SevenNet-l3i5 (machine-learned potential) gives Ba2HgSbBi (space group Cmc21) a V/N of 40.9 Å^3/atom.
r²SCAN gives Cu4RuAl5 (space group P4/mmm) a formation energy from the elements of -0.35 eV/atom.
PBEsol gives titanium monosilicide (space group Cmmm) (uniaxial strain ∥ [001]: +1.5%, transverse dimensions constant) a lowest Γ-point phonon frequency excluding acoustic modes (imaginary reported as negative) of 142.0 cm^-1.
TPSS predicts that Fe3Ge (space group Pm-3m) ((001)-plane biaxial strain: +2%) has a net spin moment of 1.69 μ_B/atom. In the lab, unstrained Fe3Ge (cubic, Pm-3m) shows a saturation moment per atom of 1.65 μB.
r²SCAN predicts that Hf3ScP2 (space group P-4m2) has a DOS within ~0.2 eV of EF of 0.655 states/eV per atom.
HSE06 gives GaVSe4 (space group Pnc2) a V/N of 20.6 Å^3/atom.
PBEsol predicts that Co2Pt2Cu3 (space group I4mm) has a net spin moment of 0.58 μ_B/atom.
PBEsol predicts that Ba2Ag4InPb3 (space group P-4m2) has a V/N of 27.1 Å^3/atom.